Calculated properties

potassium hydrosulfide (space group #11) / r²SCAN+rVV10 / Fröhlich coupling constant for electrons: 2.78 / Fröhlich polaron binding energy for electrons: 72.2 meV / phonon-renormalised electron mass (Fröhlich polaron): 0.751 m_e / Fröhlich hole–LO-phonon coupling constant α: 5.19 / large hole polaron binding energy: 140.9 meV / Fröhlich polaron mass for holes: 9.018 m_e
Bi5NaO8 (space group #2) / r²SCAN / Fröhlich coupling constant for electrons: 2.96 / Fröhlich polaron binding energy for electrons: 136.0 meV / phonon-renormalised electron mass (Fröhlich polaron): 1.874 m_e / clamped-ion dielectric constant ε_∞ for polaron modeling: 4.87 / static dielectric constant used in the polaron calculation: 22.4 / ⟨ħω_LO⟩: 44 meV
boron subarsenide (space group #166) / r²SCAN+rVV10 / Fröhlich coupling constant for electrons: 0.060 / Fröhlich polaron binding energy for electrons: 3.0 meV / phonon-renormalised electron mass (Fröhlich polaron): 0.337 m_e / Fröhlich hole–LO-phonon coupling constant α: 0.080 / large hole polaron binding energy: 3.8 meV / Fröhlich polaron mass for holes: 0.603 m_e
SbS2 (space group #12) / r²SCAN+rVV10 / Fröhlich coupling constant for electrons: 2.32 / Fröhlich polaron binding energy for electrons: 42.8 meV / Fröhlich hole–LO-phonon coupling constant α: 1.59 / large hole polaron binding energy: 29.3 meV / Fröhlich polaron mass for holes: 0.483 m_e / ⟨ħω_LO⟩: 19 meV
MgTeO4 (space group #13) / r²SCAN / Fröhlich coupling constant for electrons: 1.50 / Fröhlich polaron binding energy for electrons: 114.5 meV / phonon-renormalised electron mass (Fröhlich polaron): 0.518 m_e / Fröhlich hole–LO-phonon coupling constant α: 5.40 / large hole polaron binding energy: 440.0 meV / clamped-ion dielectric constant ε_∞ for polaron modeling: 3.60
Zn3Rb2S4 (space group #72) / r²SCAN / Fröhlich coupling constant for electrons: 1.55 / Fröhlich polaron binding energy for electrons: 43.0 meV / phonon-renormalised electron mass (Fröhlich polaron): 0.360 m_e / clamped-ion dielectric constant ε_∞ for polaron modeling: 4.20 / static dielectric constant used in the polaron calculation: 9.1 / ⟨ħω_LO⟩: 27 meV
Rb2SiS3 (space group C2/m) / r²SCAN+rVV10 / Fröhlich coupling constant for electrons: 4.06 / Fröhlich polaron binding energy for electrons: 95.9 meV / phonon-renormalised electron mass (Fröhlich polaron): 2.901 m_e / Fröhlich hole–LO-phonon coupling constant α: 5.62 / static dielectric constant used in the polaron calculation: 6.5 / ⟨ħω_LO⟩: 23 meV
Pt3P2S8 (space group #164) / r²SCAN+rVV10 / Fröhlich coupling constant for electrons: 0.23 / Fröhlich polaron binding energy for electrons: 11.1 meV / phonon-renormalised electron mass (Fröhlich polaron): 0.678 m_e / static dielectric constant used in the polaron calculation: 6.7 / ⟨ħω_LO⟩: 46 meV